| Compound | Space group | Method | Result |
|---|---|---|---|
| K3La3UTe8 | No. 166 | r2SCAN+rVV10 shifted to the HSE06 gap | α at 589 nm (direct transitions only) 2.3 per μm; ideal solar conversion efficiency of a 0.5 micron thick PV cell without phonon-assisted absorption 16.5 % |
| LaPd3Si | P4mm | DFT-r2SCAN | mean La Bader volume 20.8 Å3; mean Pd Bader volume 20.1 Å3; mean Si Bader volume 12.9 Å3 |
| AcP2O6Cl | C2/c | DFT-HSE06 | theoretical energy gap 5.98 eV |
| MnNi3Ge2 | P63/mmc | DFT-r2SCAN | magnetic moment 0.00 μ_B/atom |
| Ni2CuIn | Pmmn | DFT-r2SCAN | hyperbolic spectral bandwidth Δ(ħω) 0.00 eV; mean imaginary dielectric constant ε₂ due to interband transitions at wavelengths of 800 to 2500 nm 24 |
| VBrCl3 | P21/m | r2SCAN+U+rVV10 | electron band mass 26.00 mₑ |
| RbTiCl4 | C2/c | DFT-HSE06 | maximum magnitude of the atomic-sphere moment μ(Ti) 0.81 Bohr magnetons |
| Sr6In2O | Fm-3m | DFT-r2SCAN | K_0 28 GPa |
| Li5IrO4 | No. 12 | DFT-r2SCAN | hole effective mass at 20 degrees from the direction perpendicular to the bc plane 3.8 mₑ; m*_h,b 5.1 mₑ; m_h* (20° from c) 7.2 mₑ |
| CsRuP4O12 | No. 4 | DFT-r2SCAN | magnetization 0.045 T |
| Zr2RhIn | No. 123 | DFT-r2SCAN | elastic shear modulus 48.9 GPa; Young's modulus (Y) 129 GPa; ν 0.32; crystallographic density D_x 8.38 g/cm^3; bulk modulus (K) 121 GPa; universal anisotropy 0.08 |
| FeAgZn4 | No. 123 | DFT-r2SCAN | shortest Fe–Zn distance 2.62 angstrom; smallest zinc–zinc separation d_min 2.68 angstrom; smallest silver–silver separation d_min 2.73 angstrom |